Calculations on Ta2AlC on InP(001) with r²SCAN with HSE06 band edges (remark: this method failed its lab check) yield an n-type Schottky barrier height of 0.22 eV and a p-type Schottky barrier height of 1.11 eV.
With r²SCAN+rVV10 with HSE06 band edges, we obtain for Li3NbO4(100) (I-43m) covered by Cu(100) (Fm-3m) (remark: this method failed a lab check: a barrier's change between two metals on one substrate) an n-type Schottky barrier height of 1.35 eV and a p-type Schottky barrier height of 4.14 eV.